DFT results

| crystal | space group | system | functional | remark | surface energy γ [J/m^2] |
|---|---|---|---|---|---|
| bcc elemental lithium(110) surface | - | 7.3 Å film | PBE+D3(BJ) | - | 0.70 |
| CdPbSeTe(11$\bar{2}$0) surface | R3m | 4.4 Å film | SevenNet-0 (machine-learned potential) | - | 0.09 |
| AgCd(110) surface | Pm$\bar{3}$m | 7.0 Å film | LDA | doubtful: it includes the strain energy of another functional's geometry | 1.05 |
| Ti2HfCN2 | I4/mmm | (110) surface, 8.8 Å film | r2SCAN | doubtful: it includes the strain energy of another functional's geometry | 1.36 |
| monoclinic hafnium(IV) oxide(010) surface | P2$_1$/c | 10.4 Å film | PBE | - | 2.46 |
| SSe$_2$Zn$_3$(11$\bar{2}$0) surface | P3m1 | 8.0 Å film | LDA | doubtful: it includes the strain energy of another functional's geometry | 0.58 |
| wurtzite AlN | P63mc | (10-10) surface, 5.4 Å film | MEAM (force field) | - | 1.60 |
| InNa$_3$(100) surface | I4/mmm | 7.3 Å film | MACE-MPA-0 (machine-learned potential) | - | 0.25 |
| AuO$_2$Sc(10$\bar{1}$0) surface | P6$_3$/mmc | 11.2 Å film | PBEsol | - | 0.78 |
| CoSiV(110) surface | F$\bar{4}$3m | 5.7 Å film | LDA | doubtful: it includes the strain energy of another functional's geometry | 3.11 |
| As$_2$Ba$_2$Pb(100) surface | Cmc2$_1$ | 4.5 Å film | MACE-MPA-0 (machine-learned potential) | - | 0.35 |
| Mo$_4$Ti$_3$(110) surface | C2/m | 12.7 Å film | PET-OMat-S (machine-learned potential) | - | 2.40 |